silicon (100) surface in the 2×1 reconstruction with one chlorine atom at each end of every dimer, etch step Cl2(g) → Cl (held as an anion, near the surface but with no covalent bond to it) + Cl (on the site's own Si and its neighbour Si), with the surface's Si-Si (the named bond) parted (the first reaction of Cl2 near the Si-Si dimer bond of (*Si)2(*SiCl)SiCl; biaxially strained by -2%), simulation box with 1.14 nm² in-plane area by HSE06-D3(BJ)//r2SCAN+rVV10 (remark: its k-points omit Γ, so the gap may be too wide) => computed initial thin-slab band gap including surface states 1.89 eV, E_HOMO − E_vac of the slab before reaction -6.32 eV, LUMO level of the slab before the etch step (E_vac = 0) -4.43 eV, computed electronic band gap of the thin slab in the transition structure, with surface states included 1.57 eV, computed thin-slab band gap including surface states with the products adsorbed 1.30 eV
reaction Ru(dmbd)(CO)3* → Ru(CO)3* + dmbd* on Ru(0001) precovered with 7.5 NH per nm², 1.59 nm² cell, dmbd: 2,3-dimethylbutadiene by harmonic transition-state theory on rev-vdW-DF2 (remark: this method missed its lab check on clean surfaces' barriers; a ligand is bound by another atom than usual; the layer has a lower arrangement that the search missed; a lower path may have been missed; only an estimate, as no saddle converged; may be too fast, as any rise to the separated fragments isn't counted) => log10 of the forward rate coefficient in s⁻¹ at 200 °C 1.7, log10 of the forward rate coefficient in s⁻¹ at 300 °C 4.1, log10 of the forward rate coefficient in s⁻¹ at 400 °C 5.8
ordered Ga0.125Al0.875N [Cm], Ag interstitial, ordered alloy by r2SCAN => Bader charge of the Ag atom in charge state +2 0.27 e, Bader charge of the Ag atom in charge state +1 0.12 e, Bader charge of the Ag atom in charge state -1 0.10 e
amorphous In-Ga-Zn-O (In:Ga:Zn = 1:3:2), Zn atom (bonded to 4 O; 2.27 Å from the defect) at interstitial H (charge +1; as a hydroxyl; nearest metals Zn at 2.3 Å, Ga at 2.3 Å, Zn at 2.8 Å, Ga at 2.9 Å and Ga at 3.0 Å) by LAK on r2SCAN geometries (remark: such values missed their lab check; a learned potential made the glass; includes a lasting rearrangement of the glass) => QCC C_Q for Zn-67 13.1 MHz
(101) facet of SiO2 in the α-cristobalite phase capped with 4.9 OCH3 per nm², O atom (in HO2; bonded to H and O; donating an H bond to O) of reacted O2 (turned into HO2 (with H from the slab, on C)), surface coverage 0.61 nm⁻² by PBEsol ΔSCF on r2SCAN+rVV10 geometries (remark: not checked against measurements; other products may be lower; less sure, as electrons probably drifted into a level that the hole pulls down) => ΔEB(O 1s) relative to O bound to 2 H in H2O(g) -1.74 eV
O diffusion along the coincidence interface of Cu(111) with Si-terminated 3C-SiC(111), matched at 13:9 surface cells, rotated by 13.9°, SiC strained by -1.4% and -1.4% by PBEsol (remark: the same calculation in r2SCAN missed its lab check; an idealized interface) => solute segregation energy from the preferred site in bulk copper (negative for binding) -2.43 eV
aqueous conversion of [WO2(C2H3O2)2(OH)(H2O)]⁻ (distorted octahedral, singlet, ligand bound by 2 carboxyl O) to [WO2(C2H3O2)2(OH)]⁻ (octahedral, singlet, ligand bound by 3 carboxyl O), balanced by liquid water; ligand, in any protonation state: acetate by LC-ωPBE-D3(BJ)/SMD//B3LYP-D4 with no outer waters (remark: not checked against measurements) => standard ΔG at 25 °C -15.3 kJ mol⁻¹
Rh(PF3)(ads) → Rh(ads) + PF3(ads) on RhAl(110), mixed Al/Rh termination, Al(CH3) precoverage 4.0 nm⁻², slab area 1.01 × 10⁻¹⁴ cm² per cell by optB88-vdW//rev-vdW-DF2 (remark: this method puts whole depositions too far uphill) => ΔE_rxn (species adsorbed separately) -0.23 eV
(111) facet of In2O3 in the bixbyite structure, hydroxylated to 3.4 bridging OH per nm², C atom (in C5HF6O2; bonded to O and 2 C; one of 2 alike) of reacted hexafluoroacetylacetone (enol) (split into C5HF6O2 (on In) and H (on O)), surface coverage 0.56 nm⁻² by r2SCAN on r2SCAN+rVV10 geometries (remark: other products may be lower) => ground-state QTAIM charge of C 0.81 e
H interstitial defect in a-In-Ga-Sn-Zn-O (In:Ga:Sn:Zn = 2:1:1:2 at.), 145-atom model no. 5, EF = E_CBM, chemical potential from ½H2 by r2SCAN (remark: a learned potential made the glass; the activation energy is too high, to judge by measurements on In-Ga-Zn oxides) => E_form,min + E_mig (long-range), charge +1 -0.15 eV
Cl adatom at the Se surface of suspended single-layer Janus 2H-WSSe by HSE06 (remark: not checked against measurements) => formation energy for charge state q = 0, with Cl2 gas as the source 0.66 eV
Cr at the coincidence interface of Cu(111) with Ru(0001), substituting for Cu 3.2 Å from the interface plane, one solute atom per 0.72 nm², matched at 13:12 surface cells, rotated by 16.1°, Ru strained by -2.7% and -2.7% by r2SCAN (remark: not checked against measurements; an idealized interface, with no sites tried inside the Ru) => solute binding energy relative to a substitutional site in bulk Cu, negative if bound 0.00 eV
V_O filled by one H in amorphous In-Si-O, In:Si = 5:1, in the 0 charge state, where hydrogen bonds to silicon at 1.51 Å and indium at 2.24 and 2.28 Å and sits 2.44 Å from the nearest oxygen by r2SCAN (remark: a learned potential made the glass) => net Bader charge of H -0.73 e
amorphous In-Ga-Zn-O (In:Ga:Zn = 4:1:1), Zn atom (neighbours O at 1.91, 2.02, 2.09, 2.10 and 2.37 Å; nearest metal In at 2.99 Å), defect-free quenched configuration #5 by r2SCAN ΔSCF (remark: not checked against measurements; a learned potential made the glass) => Zn 2p binding energy relative to the average for zinc in the defect-free film -0.20 eV
fivefold site of GaF3(01-12), reaction Ga* + 3 F* + Hdmae(g) → Ga vacancy + GaF2(dmae)(g) + HF(g) (dmae = 2-dimethylaminoethoxide) at a top Ga atom (originally bonded to 5 F), periodic surface cell, 2.01 nm² in area by RPBE//r2SCAN+rVV10 (remark: r2SCAN+rVV10 missed its lab check on which materials etch) => overall reaction energy per atom removed 1.64 eV
the reaction SiH3N(CH3)2* → N(CH3)2* + SiH3* on Si-terminated CoSi2(111) precovered with 4.0 (Cp) per nm², 1.49 nm² cell by harmonic transition-state theory on optB88-vdW//rev-vdW-DF2 (remark: the same calculation in rev-vdW-DF2 missed its lab check on clean surfaces' barriers; an adsorbed state may be short-lived; the layer has a lower arrangement that the search missed; the barrier may be too high, as the path starts above the reactants' lowest state; the barrier may be too low, as DFT didn't follow the whole path; may be too fast, as any rise to the separated fragments isn't counted) => log10 of the forward rate coefficient in s⁻¹ at 200 °C -14.0, log10 of the forward rate coefficient in s⁻¹ at 300 °C -9.3, log10 of the forward rate coefficient in s⁻¹ at 400 °C -6.1